* MgPo [F-43m]: PBEsol volume 36.5 A^3/atom
* magnesium nickel oxide (MgNi2O4) [C2/m]: HSE06 largest on-site spin moment 0.914 Bohr magnetons
* Fe-Ni compound Fe3Ni [I4/mmm]: r2SCAN density of states within about 0.4 eV of the Fermi energy 0.623 states/eV per atom, electron spin polarization in an energy window around EF -57.61 %, largest on-site spin moment 3.041 Bohr magnetons
* hcp Ni (10-11) surface [P63/mmc], 5.6 Å slab: PBEsol+DMFT long-time d-shell moment in the paramagnet (maximum over sites) 0.628 Bohr magnetons, largest instantaneous d-shell moment m_inst 1.043 Bohr magnetons, mass enhancement m*/m 3.742
* lithium tin arsenide (LiSnAs) [R-3m], (10-11) slab, 7.2 Å slab: PBEsol nearest-neighbor distance averaged over all atoms 2.637 angstrom, film thickness (nucleus to nucleus) 5.521 angstrom, shortest interatomic distance 2.561 angstrom
* Ag-Zn-Ga compound Ag2Zn8Ga [C2/m]: PBEsol volume 14.9 A^3/atom
* 6H-BaFeO3, iridium on the iron site (Ir_Fe) (site 1 of 2), 1 in every 6 substituted: PBEsol density of states within about 0.4 eV of the Fermi energy 0.399 states/eV per atom, electron spin polarization in an energy window around EF -57.12 %, net spin magnetization integrated over the cell 15 Bohr magnetons, largest on-site spin moment 3.362 Bohr magnetons
* sodium aluminum fluoride (Na3AlF6) [P21/c], neutral fluorine vacancy (V_F) (site 3 of 3), 40-atom simulation cell, with respect to the elemental phases: SevenNet-l3i5 (machine-learned potential) defect formation energy 5.14 eV
* HgGe2S2 (11-20) surface [R-3m], 7.1 Å slab: optB88-vdW calculated energy gap 0.00 eV
* Ti-Al compound Ti2Al [P-62m], (10-10) slab, 17.3 Å slab: HSE06 density of states within about 0.2 eV of the Fermi energy 0.368 states/eV per atom
* zinc indium oxide (Zn2In2O5) [R3m], (11-20) slab, 6.9 Å slab: HSEsol+SOC calculated energy gap 2.37 eV; vs experiment: Zn2In2O5 (phase not stated): band gap = 2.9 eV (3.6e+20 carriers per cm³)
* Mg3PtAl3Ge2 [P-62m]: v2-sregTM density of states within about 0.2 eV of the Fermi energy 0.212 states/eV per atom
* Co-Pt-Ni compound Co2Pt2Ni3 [R-3m]: PBEsol ΔEf 0.04 eV per atom
* cesium indium bismuth iodide (Cs2InBiI6) [R-3], (10-10) slab, 7.7 Å slab: r2SCAN+D3(BJ) calculated energy gap 1.74 eV
* CmCl3 [P63/m]: PBEsol volume 24.0 A^3/atom
* Mg-Au-Zn compound MgAu6Zn5 [Immm], (001) slab, 13.1 Å slab: BEEF-vdW (remark: doubtful: it includes the strain energy of another functional's geometry) surface energy per unit area 0.67 J/m2
* gold tin phosphide (AuSn5P4) [I4/mmm]: PET-MAD-S 1.6 (machine-learned potential) (remark: without LO-TO splitting) maximum zone-center phonon frequency (no LO-TO splitting) 241 cm-1
* Gd-Cd compound GdCd2 [P6/mmm], (11-20) slab, 9.8 Å slab: PBEsol workfunction 3.98 eV
* BaAu2AlSn [P4/nmm], neutral Sn-on-Au antisite (4-fold site), 30-atom cell: PBEsol (remark: doubtful: a label or description may not fit the structure that was computed) density of states within about 0.4 eV of the Fermi energy 0.454 states/eV per atom
* rubidium zirconium bromide (Rb2ZrBr6) [Fm-3m]: PBEsol volume 33.2 A^3/atom
* Bi2InS4Cl (010) surface [C2/m], 5.8 Å slab: PBEsol surface energy per unit area 0.63 J/m2
* zinc vanadium oxide (Zn3V2O8) [R-3m]: r2SCAN+D3(BJ)-ATM volume 10.9 A^3/atom
* RaCa2As2 [P-3m1], (11-20) surface, 9.7 Å film: HSE06 calculated energy gap 1.55 eV
* calcium nickel zinc silicide (Ca2Ni3ZnSi4) [C222], platinum on the nickel site (Pt_Ni) (4-fold site), 1 in every 9 substituted: HSE06 density of states within about 0.4 eV of the Fermi energy 0.324 states/eV per atom